At the rev-vdW-DF2//r2SCAN+rVV10 level, CF4/In0.5Ga0.5As(110), clean surface (molecular adsorption, coverage 0.69 nm⁻²) (remark: the same calculation in r2SCAN+rVV10 missed its lab check; the alloy is an ordered stand-in) shows an adsorption energy (negative if bound) of -0.14 eV. According to ωB97M-V//r2SCAN+rVV10, MgCp2 adsorbed on Ge(100)-(2×1), with one OH and one H on each dimer, and every OH on the same side of the row (molecular adsorption, coverage 0.78 nm⁻²) (remark: not checked against measurements; partly dissociated, with a bond stretched by over 18%) has an adsorption energy (negative if bound) of -1.11 eV. At the HSE06-D3//r2SCAN+rVV10 level, AlEt3 adsorbed on amorphous HfO2 with 6.7 F per nm² (molecular adsorption, coverage 0.84 nm⁻²) (remark: not checked against measurements; one small patch, and a learned potential made the glass; counts from the monomer, though the vapour can be largely dimers; the surface is metastable, as it has a lower form) shows an adsorption energy (negative if bound) of -2.13 eV. According to optB88-vdW//rev-vdW-DF2, atomic Cl on Al–Rh-terminated RhAl(110) in the presence of 6.9 preadsorbed Cl per nm² (A = 1.01 nm²) (remark: the same calculation in rev-vdW-DF2 missed its lab check on clean surfaces) has an adsorption energy E_ads (negative = bound) of -3.18 eV and an adsorption energy difference from the bare surface (positive if weaker) of 0.32 eV. At the HSE06-D3//r2SCAN+rVV10 level, BCl3 adsorbed on GaN(0001) with 3/4 ML F (three F per four top Ga atoms) (molecular adsorption, coverage 0.95 nm⁻²) (remark: not checked against measurements; the slab has an unscreened polarization field; a bond of the surface opens) shows an adsorption energy (negative if bound) of -1.94 eV. At the rev-vdW-DF2 level, SiHCl3 on Si-terminated tetragonal MoSi2(112) in the presence of preadsorbed chlorine (8.1 × 10¹⁴ atoms/cm²) (A = 1.24 nm²) (remark: this method missed its lab check on clean surfaces; the surface itself rearranges; the layer has a lower arrangement that the search missed; may include a further rebuilding of the surface) shows an adsorption energy E_ads (negative = bound) of -0.39 eV and an adsorption energy difference from the bare surface (positive if weaker) of 0.00 eV. According to optB88-vdW//rev-vdW-DF2, HI adsorbed on the Ru(0001) surface precovered with 6.9 × 10^14 Cl atoms/cm² (A = 1.02 nm²) (remark: the same calculation in rev-vdW-DF2 missed its lab check on clean surfaces) has an adsorption energy E_ads (negative = bound) of -0.31 eV. At the optB88-vdW//rev-vdW-DF2 level, O3(ads) on Ir(211) with an initial acetylacetonate coverage of 1.6 per nm² (1.82 nm² cell, acac: acetylacetonate) (remark: the same calculation in rev-vdW-DF2 missed its lab check on clean surfaces; includes a transfer of charge that depends on the cell, and is probably overstated; an adsorbed state may be short-lived; only a state on top of the layer, and a chemisorbed one may have been missed; it may split as it lands; the layer has a lower arrangement that the search missed; the search may have missed a lower arrangement of the layer) shows an adsorption energy E_ads (negative = bound) of -0.92 eV. According to rev-vdW-DF2, SiF4/Pt(111) (remark: this method missed its lab check) has an adsorption energy E_ads (negative = bound) of -0.22 eV and a formation energy relative to HF(g), SiH4(g) and H2(g) of -5.37 eV. According to RPBE//rev-vdW-DF2, Mo((CH3)3CN)2(N(CH3)2)2 adsorbed on Mo(321) precovered with 1.8 (CH3)3CN per nm² (A = 1.67 nm²) (remark: the same calculation in rev-vdW-DF2 missed its lab check on clean surfaces; it may split as it lands) has an adsorption energy E_ads (negative = bound) of 0.35 eV. According to r2SCAN+rVV10//rev-vdW-DF2, Al(CH3)3 on Al/Ni-terminated NiAl(110) with 2.1 preadsorbed PF3 per nm² (A = 0.94 nm²) (remark: the same calculation in rev-vdW-DF2 missed its lab check on clean surfaces) has an adsorption energy E_ads (negative = bound) of -1.05 eV and an adsorption energy difference from the bare surface (positive if weaker) of 0.04 eV. According to optB88-vdW//rev-vdW-DF2, the SiCl4 adsorbate on the silicon-terminated (111) face of NiSi2 already covered by 13.0 additional silicon atoms per square nanometer (A = 1.15 nm²) (remark: the same calculation in rev-vdW-DF2 missed its lab check on clean surfaces) has an adsorption energy E_ads (negative = bound) of -0.60 eV and an adsorption energy difference from the bare surface (positive if weaker) of -0.08 eV. At the r2SCAN+rVV10//rev-vdW-DF2 level, AlI3 adsorbed on Al-terminated γ-TiAl(110) precovered with 3.7 CH3CH(CH3)O per nm² (A = 1.37 nm²) (remark: the same calculation in rev-vdW-DF2 missed its lab check on clean surfaces; the surface itself rearranges; the layer rearranges into a higher form than its reference, and a lower one may exist; it may split as it lands; the search may have missed a lower arrangement of the layer; the slab's lower magnetic state isn't used) shows an adsorption energy E_ads (negative = bound) of -0.99 eV. According to RPBE//rev-vdW-DF2, Al(N(CH3)2)2Cl adsorbed on Al/Cu-terminated θ-CuAl2(101) (remark: the same calculation in rev-vdW-DF2 missed its lab check) has an adsorption energy E_ads (negative = bound) of -0.90 eV and a formation energy relative to Al(s), CH4(g), NH3(g), HCl(g) and H2(g) of 2.29 eV. According to vdW-DF2, C2H6 adsorbed on the clean Ti(0001) surface (molecular adsorption, coverage 0.84 nm⁻²) (remark: the same calculation in r2SCAN+rVV10 missed its lab check) has an adsorption energy (negative if bound) of -0.16 eV. According to rev-vdW-DF2//r2SCAN+rVV10, HBr adsorbed on fluorinated rutile GeO2(110), with 5.6 terminal F and 5.6 bridging F per nm² (coverage 0.93 per nm², intact) (remark: not checked against measurements; depends on the slab's thickness) has an adsorption energy (negative if bound) of -0.24 eV. At the ωB97M-V//r2SCAN+rVV10 level, Cl2 adsorbate on the clean (110) face of rutile-structured SnO2 (molecular adsorption, coverage 0.78 nm⁻²) (remark: not checked against measurements; depends on the slab's thickness; at best metastable, as a reacted form is lower in r2SCAN+rVV10) shows an adsorption energy (negative if bound) of -0.63 eV. At the r2SCAN+rVV10//rev-vdW-DF2 level, CO adsorbed on Si-terminated PtSi(011) (b < a < c) precovered with 15.8 Si nm⁻² (A = 1.58 nm²) (remark: the same calculation in rev-vdW-DF2 missed its lab check on clean surfaces; the surface itself rearranges; the search may have missed a lower arrangement of the layer) shows an adsorption energy E_ads (negative = bound) of -1.11 eV and an adsorption energy difference from the bare surface (positive if weaker) of -0.32 eV. At the rev-vdW-DF2//r2SCAN+rVV10 level, EtSH adsorbed on GaAs(110), with one OH on each top Ga and one H on each top As (molecular adsorption, coverage 0.74 nm⁻²) (remark: not checked against measurements; the surface is metastable, as it has a lower form; at best metastable, as a reacted form is lower in r2SCAN+rVV10) shows an adsorption energy (negative if bound) of -0.53 eV. According to ωB97M-V//r2SCAN+rVV10, Si2H6 adsorbate on Si(111) with a complete Si–CH3 termination layer (molecular adsorption, coverage 0.87 nm⁻²) (remark: not checked against measurements) has an adsorption energy (negative if bound) of -0.29 eV. According to r2SCAN+rVV10, SiH2(NEt2)2 adsorbed on fluorinated rutile TiO2(110), with 5.2 terminal F and 5.2 bridging F per nm² (molecular adsorption, coverage 0.65 nm⁻²) (remark: not checked against measurements; the gap nearly closes, so it's sensitive to the cell and method; depends on the slab's thickness; the surface is metastable, as it has a lower form; at best metastable, as a reacted form is lower in r2SCAN+rVV10) has an adsorption energy (negative if bound) of -1.33 eV. According to HSE06-D3//r2SCAN+rVV10, SiH2(NHtBu)2 adsorbed on a free monolayer of MoS2, with one top S in 16 missing (molecular adsorption, coverage 0.72 nm⁻²) (remark: not checked against measurements) has an adsorption energy (negative if bound) of -0.99 eV. At the RPBE//rev-vdW-DF2 level, adsorbed Cl atom on the Al-terminated (110) surface of Al3Ta carrying 17.2 preadsorbed Al per nm² (A = 1.4 nm²) (remark: the same calculation in rev-vdW-DF2 missed its lab check on clean surfaces) shows an adsorption energy E_ads (negative = bound) of -3.30 eV and an adsorption energy difference from the bare surface (positive if weaker) of 0.24 eV. At the RPBE//rev-vdW-DF2 level, the CH3NC(CH3)NCH2 adsorbate on the Al/Ru-terminated RuAl(110) facet (remark: the same calculation in rev-vdW-DF2 missed its lab check) shows an adsorption energy E_ads (negative = bound) of -1.55 eV and a formation energy relative to CH4(g), NH3(g) and H2(g) of 5.24 eV. At the r2SCAN+rVV10 level, GaMe3 adsorbed on hydroxylated α-Al2O3(0001), with 5.1 terminal OH and 5.1 bridging OH per nm² (molecular adsorption, coverage 0.73 nm⁻²) (remark: not checked against measurements) shows an adsorption energy (negative if bound) of -1.00 eV. At the optB88-vdW//rev-vdW-DF2 level, atomic Cl on Ni2Si(100) (δ phase, axes b < a < c, Ni-terminated) precovered with 15.3 Si per square nanometre (A = 1.05 nm²) (remark: the same calculation in rev-vdW-DF2 missed its lab check on clean surfaces) shows an adsorption energy E_ads (negative = bound) of -3.58 eV and an adsorption energy difference from the bare surface (positive if weaker) of -0.07 eV. According to RPBE//rev-vdW-DF2, SiCl4/C54-TiSi2(111) (Si termination, N(CH3)2 precoverage 3.7 nm⁻²) (A = 1.36 nm²) (remark: the same calculation in rev-vdW-DF2 missed its lab check on clean surfaces) has an adsorption energy E_ads (negative = bound) of 0.23 eV and an adsorption energy difference from the bare surface (positive if weaker) of 0.02 eV. At the rev-vdW-DF2 level, SiHCl3 on the Si-terminated (111) surface of CoSi2 precovered with 5.4 Co/nm² (A = 1.12 nm²) (remark: this method missed its lab check on clean surfaces; it may split as it lands) shows an adsorption energy E_ads (negative = bound) of -0.99 eV. At the RPBE-D3//r2SCAN+rVV10 level, ZnEt2 adsorbed on fluorinated MgO(111), with 13.1 bridging F per nm² (coverage 1.09 per nm², intact) (remark: not checked against measurements) shows an adsorption energy (negative if bound) of -0.54 eV. According to ωB97M-V//r2SCAN+rVV10, ZrCl4 at the β-Si3N4(0001) surface, 6.0 Si–H bonds and 6.0 NH per nm² (molecular adsorption, coverage 0.67 nm⁻²) (remark: not checked against measurements) has an adsorption energy (negative if bound) of -0.75 eV. According to optB88-vdW//rev-vdW-DF2, Si3H8 on Ni/Si-terminated NiSi(111) + 1.9 Me-amd/nm² precoverage (1.54 nm² cell, Me-amd: N,N'-dimethylacetamidinate) (remark: the same calculation in rev-vdW-DF2 missed its lab check on clean surfaces; the layer rearranges into a higher form than its reference, and a lower one may exist; an adsorbed state may be short-lived; it may split as it lands; the search may have missed a lower arrangement of the layer) has an adsorption energy E_ads (negative = bound) of -0.68 eV. According to RPBE-D3//r2SCAN+rVV10, BF3 on hydroxylated bixbyite In2O3(111) with 3.4 bridging OH per nm² (molecular adsorption, coverage 0.56 nm⁻²) (remark: not checked against measurements) has an adsorption energy (negative if bound) of -1.47 eV.